Calculated properties

CsKPuCl6 [Cc] by r2SCAN+U -> nearest neighbours (Pu–Cl) 2.60 Å, nearest neighbours (K–Cl) 3.31 Å, nearest neighbours (Cs–Cl) 3.50 Å
ScFe6P4 [P-6m2, No. 187] by r²SCAN -> nearest neighbours (Fe–P) 2.19 Å, nearest neighbours (Sc–P) 2.70 Å
Sc4Rh2InGa [R-3m, No. 166] by r²SCAN -> nearest neighbours (Sc–Ga) 2.80 Å, nearest neighbours (Sc–Rh) 2.84 Å, nearest neighbours (Sc–In) 2.92 Å
Zr3Pt [Pm-3n, No. 223] by r²SCAN -> nearest neighbours (Zr–Zr) 2.72 Å, nearest neighbours (Zr–Pt) 3.04 Å
Ca2InSi [Amm2] by r²SCAN -> nearest neighbours (In–Si) 2.70 Å, nearest neighbours (Ca–Si) 3.17 Å
Mn6O5F7 [P1, No. 1] by r2SCAN+U -> nearest neighbours (Mn–O) 1.82 Å, nearest neighbours (Mn–F) 1.96 Å
nesquehonite (MgCO3·3H2O) by r2SCAN+rVV10 -> nearest neighbours (H–O) 0.97 Å, nearest neighbours (C–O) 1.27 Å, nearest neighbours (Mg–O) 2.01 Å
Ag2NbVS4 [P-6m2] by r²SCAN -> nearest neighbours (V–S) 2.38 Å, nearest neighbours (Ag–S) 2.39 Å, nearest neighbours (Nb–S) 2.47 Å
Ta4ZnGa [P4/mcc, No. 124] by r²SCAN -> nearest neighbours (Ga–Ga) 2.53 Å, nearest neighbours (Zn–Zn) 2.53 Å, nearest neighbours (Ta–Zn) 2.67 Å
Mg4Pd2In [P6_3/mmc, No. 194] by r²SCAN -> nearest neighbours (Mg–Pd) 2.61 Å, nearest neighbours (Mg–In) 2.69 Å
ScRhPdZn [F-43m, No. 216] by r²SCAN -> nearest neighbours (Rh–Zn) 2.70 Å, nearest neighbours (Sc–Pd) 2.70 Å, nearest neighbours (Sc–Rh) 2.70 Å
KZn(HSO4)(SO4)·2H2O [P1, No. 1] by r²SCAN -> nearest neighbours (H–O) 0.97 Å, nearest neighbours (S–O) 1.45 Å, nearest neighbours (Zn–O) 2.05 Å, nearest neighbours (K–O) 2.69 Å
Cr2NbSe6 [C2/m, No. 12] by r2SCAN+rVV10 -> nearest neighbours (Cr–Se) 2.49 Å, nearest neighbours (Nb–Se) 2.56 Å
Nb2WMn [P4/mmm] by r²SCAN -> nearest neighbours (Nb–Mn) 2.76 Å, nearest neighbours (Nb–W) 2.76 Å
Li2Sc2PdPtAl2 [P-4m2, No. 115] by r²SCAN -> nearest neighbours (Li–Al) 2.73 Å, nearest neighbours (Pt–Al) 2.73 Å, nearest neighbours (Li–Sc) 2.74 Å, nearest neighbours (Sc–Pd) 2.75 Å
Pd4Ag3Bi2 [P-3m1, No. 164] by r²SCAN -> nearest neighbours (Pd–Bi) 2.83 Å, nearest neighbours (Ag–Ag) 2.84 Å, nearest neighbours (Pd–Ag) 2.85 Å
MnPdBr6 [C2/m] by r2SCAN+U+rVV10 -> nearest neighbours (Pd–Br) 2.49 Å, nearest neighbours (Mn–Br) 2.63 Å
BaIn [I4/mmm, No. 139] by r²SCAN -> nearest neighbours (In–In) 3.11 Å, nearest neighbours (Ba–Ba) 3.53 Å, nearest neighbours (Ba–In) 3.65 Å
PdPtAgBi [F-43m] by r²SCAN -> nearest neighbours (Pd–Ag) 2.88 Å, nearest neighbours (Pd–Bi) 2.88 Å, nearest neighbours (Pt–Ag) 2.88 Å
KAsF6 [R-3] by r²SCAN -> nearest neighbours (As–F) 1.74 Å, nearest neighbours (K–F) 2.86 Å
GaPuF6 [Fm-3m, No. 225] by r2SCAN+U -> nearest neighbours (Ga–F) 1.89 Å, nearest neighbours (Pu–F) 2.29 Å
Cu2GeTe4 [I-42m, No. 121] by r2SCAN+rVV10 -> nearest neighbours (Cu–Te) 2.52 Å, nearest neighbours (Ge–Te) 2.62 Å
CaSO4 [I41/a] by r²SCAN -> nearest neighbours (S–O) 1.48 Å, nearest neighbours (Ca–O) 2.46 Å
ScMg2In3 [P-1, No. 2] by r²SCAN -> nearest neighbours (In–In) 3.03 Å, nearest neighbours (Mg–In) 3.07 Å, nearest neighbours (Sc–In) 3.07 Å
K4La3BiO8 [R-3m] by r²SCAN -> nearest neighbours (La–O) 2.44 Å, nearest neighbours (Bi–O) 2.45 Å, nearest neighbours (K–O) 2.84 Å
Ba3SrIn [Pmma, No. 51] by r²SCAN -> nearest neighbours (Ba–In) 3.63 Å, nearest neighbours (Sr–Sr) 4.29 Å
CaAu9Bi2 [P6_3/mmc, No. 194] by r²SCAN -> nearest neighbours (Au–Au) 2.78 Å, nearest neighbours (Ca–Au) 3.23 Å, nearest neighbours (Au–Bi) 3.27 Å
Li2SmErSe4 [P2/m, No. 10] by r²SCAN -> nearest neighbours (Li–Se) 2.82 Å, nearest neighbours (Er–Se) 2.84 Å, nearest neighbours (Sm–Se) 2.90 Å
Pt2RhGe [Fmmm] by r²SCAN -> nearest neighbours (Rh–Ge) 2.44 Å, nearest neighbours (Pt–Ge) 2.49 Å
ScTi3As2 [I4mm, No. 107] by r²SCAN -> nearest neighbours (Ti–Ti) 2.65 Å, nearest neighbours (Sc–As) 2.67 Å, nearest neighbours (Ti–As) 2.68 Å
Hf2RuSi2 [Immm, No. 71] by r²SCAN -> nearest neighbours (Ru–Si) 2.38 Å, nearest neighbours (Hf–Si) 2.78 Å
AgCuF3 [I4/mmm, No. 139] by r²SCAN -> nearest neighbours (Cu–F) 1.86 Å, nearest neighbours (Ag–F) 2.79 Å